First-principles data

With PBE, we obtain for AlNi in C2/m an average distance from Ni to its 10 nearest neighbors of 2.515 angstrom.
With PBEsol, we obtain for ZnSiN2(11-20) surface in #166 (5.6 Å thick) a conduction band minimum below the vacuum level of 4.2 eV.
With LDA, we obtain for ZrTi3N4 in #65 an average DOS within approximately ±0.4 eV of the Fermi level of 0.411 states/eV per atom.
Calculations on Ni2CuTe4 in #227 with PBE yield an average DOS within approximately ±0.4 eV of the Fermi level of 0.628 states/eV per atom.